Simulation summary

tetragonal TiRh$_{4}$Al$_{5}$ (110) (No. 123), 8.3 Å thick film | DFT-PBEsol | surface energy 2.05 J/m2
monoclinic Nb$_{2}$NiAs (010) (No. 11), 3.6 Å thick film | DFT-r2SCAN | surface energy 2.18 J/m2
InAlBP3 (P3m1), (11-20) surface, 9.3 Å film | DFT (LDA) (remark: doubtful: it includes the strain energy of another functional's geometry) | surface energy 0.54 J/m2
MnP-type iridium monosilicide (010), 4.9 Å thick film | DFT-r2SCAN | surface energy 2.11 J/m2